* rhombohedral PdNiF$_{2}$(11$\bar{2}$0) (space group R$\bar{3}$m, #166), film thickness 5.7 Å: DFT (r2SCAN) density of electronic states g(E) within roughly 0.2 eV on either side of the Fermi level 0.642 states/eV per atom, DOS spin polarization near E$_{F}$ -43.39 %, largest single-site spin moment (m$_{max}$) 1.678 Bohr magnetons
* tetragonal MnNi$_{2}$Al$_{3}$(110) (space group P4/mmm, #123), film thickness 4.0 Å: optPBE-vdW density of electronic states g(E) within roughly 0.2 eV on either side of the Fermi level 0.651 states/eV per atom, DOS spin polarization near E$_{F}$ -17.42 %, largest single-site spin moment (m$_{max}$) 2.995 Bohr magnetons
* rhombohedral AgTlO$_{2}$ (space group R$\bar{3}$m, #166): MGGAC density of electronic states g(E) within roughly 0.2 eV on either side of the Fermi level 0.211 states/eV per atom, average v$_{F}$ 1.985 10⁵ m/s
* orthorhombic Cr$_{5}$Fe$_{3}$(010) (space group Cmmm, #65), film thickness 9.9 Å: r2SCAN+rVV10 (remark: doubtful) density of electronic states g(E) within roughly 0.2 eV on either side of the Fermi level 0.644 states/eV per atom, DOS spin polarization near E$_{F}$ -29.90 %, largest single-site spin moment (m$_{max}$) 3.000 Bohr magnetons